Simulation summary

compound & space group & theory & ρ [g/cm³] & E_compound − E_competing phases [meV atom⁻¹] & cohesive energy [eV atom⁻¹] \\
\hline
trigonal BaCa₂Cl₆ & P-31m & r2SCAN+rVV10 & 2.56 & 47 & 4.45 \\